Calculated properties

* orthorhombic SnZrPb2O6 [Pmm2, #25], uniaxial [100] strain of +0.75%: HSE06@PBE (remark: doubtful: the k-points may have missed a band edge, or a crossing of bands) calculated electronic band gap 3.90 eV
* monoclinic Bi9NiZrGd4 [P2/c, #13]: PBE+U enthalpy of formation -0.41 eV atom⁻¹
* tetragonal Ni2Co3Si10 [I4/mmm, #139], -0.8% (110) biaxial strain: PBE mean atomic volume 12.9 Å3/atom
* hexagonal BP [P-6m2, #187]: rev-vdW-DF2 crystal density 2.175 g/cm3, mean nearest-neighbour (NN) spacing 1.853 angstrom, a 3.210 angstrom, lattice constant c 7.152 angstrom, average of the 3 shortest interatomic distances from the P site 1.853 angstrom [experiment: BP (sphalerite, F-43m): density 2.9 g/cm³ (low-temperature form)]
* CdScS2Cl [P2/m]: r2SCAN (remark: doubtful: it includes the strain energy of another functional's geometry) enthalpy of formation -1.35 eV atom⁻¹
* Pb2BiTaO6 [Amm2], -1.5% biaxial strain in the (100) plane: PBEsol longest Ta–neighbour distance in the first coordination sphere 1.921 angstrom, out-of-plane strain ε_⊥ for the (100) orientation 0.987 %
* orthorhombic Ta2O5 [Cmmm, #65], -3.6% (001) biaxial strain, out-of-plane dimension fixed: PBEsol mean nearest-neighbour (NN) spacing 1.887 angstrom, distance from tantalum to the closest atom in its first coordination shell 1.839 angstrom, longest Ta–neighbour distance in the first coordination sphere 2.118 angstrom
* CsRbI8 [Pc], -2% biaxial strain in the (001) plane: revPBE+D3(BJ) calculated lowest direct bandgap 1.765 eV
* hexagonal ReTiS4 [P-6m2, #187]: rev-vdW-DF2 crystal density 5.488 g/cm3, mean nearest-neighbour (NN) spacing 2.415 angstrom, a 3.284 angstrom, lattice constant c 11.74 angstrom, average of the 6 shortest interatomic distances from the Ti site 2.426 angstrom
* Ga4Al4N5P3 [Pm], -2.25% uniaxial strain along [001]: PBE E_strained − E_unstrained 4.664 meV atom⁻¹, σ (uniaxial, tension positive) -4.636 GPa
* tetragonal ordered LiTa0.5Nb0.5O3 [P4/m, #83]: PBE a 5.419 angstrom, lattice constant c 3.941 angstrom, crystal density 5.506 g/cm3, mean nearest-neighbour (NN) spacing 2.064 angstrom
* tetragonal Hf2AgLaO6 [P4/mmm, #123]: MACE-MPA-0 (machine-learned potential) G_H 75.83 GPa, VRH-averaged elastic modulus E 199.6 GPa, elastic stiffness c11 309.5 GPa, elastic stiffness c12 88.75 GPa, elastic stiffness c13 127.8 GPa, elastic stiffness c33 328.9 GPa